DFT results

DFT-PBEsol run on Fe2Pt2Al in C2/m finished: longitudinal sound velocity v_l (polycrystalline) = 4.685 km/s, S-wave velocity of the polycrystalline material = 2.194 km/s, θ_D from the mean sound velocity = 309.9 K